crystal & case & functional & remark & result \\
\hline
clean W(110) surface & reaction Si2Cl6 → Si2Cl5* + Cl* at a full inhibitor layer of butanethiol (bound by BuSH → C4H9S* + ½ H2; 6.1 per nm²), 1.48 nm² cell & optB88-vdW//r2SCAN+rVV10 & not checked against measurements; from a constrained structure, not a true saddle; the inhibitors move aside, over an unknown barrier & transition-state level, with the zero of energy at the separated reactants 6.74 eV; activation barrier from the adsorbed state 7.23 eV; change in transition-state energy due to the inhibitor (inhibited − uninhibited, most favorable site on each) 7.24 eV \\
non-crystalline HfO$_{2}$ with 6.7 surface OH groups per square nanometer & reaction HfCl4 → HfCl3* + Cl* at a full inhibitor layer of phenylphosphonic acid (bound by PhPO3H2 + OH* → PC6H5O3* + H* + H2O; 3.3 per nm²), less one molecule per cell,, 1.19 nm² cell & rev-vdW-DF2//r2SCAN+rVV10 & not checked against measurements; one patch of a glass that a learned potential made & transition-state level, with the zero of energy at the separated reactants -0.43 eV; activation barrier from the adsorbed state 0.86 eV; change in transition-state energy due to the inhibitor (inhibited − uninhibited, most favorable site on each) 1.33 eV \\
clean Ru(0001) surface & reaction Ru(EtCp)2 → C14H17Ru* + H* (by C-H scission; Ru(EtCp)2 = bis(ethylcyclopentadienyl)ruthenium) at a full inhibitor layer of FC6H4NH2 (bound by FC6H4NH2 → C6H5NF* + ½ H2; 2.5 per nm²), less one molecule per cell,, 1.57 nm² cell & r2SCAN+rVV10 & not checked against measurements & transition-state level, with the zero of energy at the separated reactants -0.45 eV; activation barrier from the adsorbed state 0.65 eV; change in transition-state energy due to the inhibitor (inhibited − uninhibited, most favorable site on each) 1.84 eV; adsorbed-product state energy with respect to the isolated reactants -1.17 eV \\